Calculated properties

Formula & System & Functional & Remark & Result \\
\hline
freestanding (100)-oriented monoclinic Hf0.5Zr0.5O2 (P21/c) thin film with a thickness of 2 cation layers & Hf and Zr in alternate planes, bare & HSE06 on r²SCAN+rVV10 geometries & this method missed its lab check; the k-mesh can miss a band edge & average bulk-referenced IP of the two surfaces 8.33 eV \\
Pca2_1 ZrO2 (011) slab in vacuum (7 cation layers) & polar axis c, bare & one-shot HSE06 on r²SCAN+rVV10 orbitals and geometries & this method missed its lab check; it may have no barrier to the lower form; only metastable; the k-mesh can miss a band edge & IE from the bulk valence band edge (P⁺ face) 6.17 eV; IP (bulk VBM, P⁻ surface) 7.80 eV \\
antipolar o-HfO2 (100) film (Pbca, freestanding, 6 cation layers thick) & indexed on a 10.0 × 5.2 × 5.0 Å cell, with 3 H2O taken up on each face per 26 Å² cell & HSE06 on r²SCAN+rVV10 geometries & not checked against measurements; some molecules are loosely bound and turn easily; sensitive to the arrangement of H; the k-mesh can miss a band edge & ionisation potential averaged over the two faces 8.71 eV; mean of the top- and bottom-surface EAs 2.51 eV; computed bandgap (counting any surface states) 6.2 eV \\